Calculated properties

complex of one oxygen vacancy and 2 hydrogen atoms near the interface of orthorhombic-phase Hf₀.₅Zr₀.₅O₂(100) on amorphous SiO₂, d_int = 1.9 Å (in a-SiO₂, from interface #1); hybrid DFT (HSE06) (remark: one site in one model; shallow levels aren't counted; the passivant doesn't stay bonded at the defect; the defect moves or rebonds away from this site); stable charge with the Fermi level at the VBM of orthorhombic Hf0.5Zr0.5O2 4 e; stable charge with the Fermi level at the CBM of orthorhombic Hf0.5Zr0.5O2 -2 e